Formula & Symmetry & Case & Theory & Remark & Result \\
\hline
Cu & Fm-3m & Ag-Cl pair (Ag on Cu's site and Cl on Cu's site), 108-site supercell, 4.34 Å apart, on lattice sites 4.37 Å apart, sharing 2 host neighbours & PBEsol on rescaled r2SCAN geometries & the same calculation in r2SCAN missed its lab check on indium's pairs in Cu and Ag & binding energy (positive for attraction) 0.008 eV \\
Ir (iridium) & Fm-3m, No. 225 & substitutional-interstitial Al-H pair (Al on the Ir site), 108 atoms in the defect-free supercell & RPBE on rescaled r2SCAN geometries & not checked against measurements & binding energy E$_{b}$ in the most energetically favorable arrangement identified (positive values indicate attraction) 0.058 eV \\
Al & Fm-3m & Cu-B pair (Cu on Al's site and interstitial B), 108-site supercell, 4.41 Å apart, sharing 1 host neighbour, B beside 6 Al & r²SCAN & not checked against measurements; may not be converged with the k-mesh & binding energy (positive for attraction) 0.018 eV \\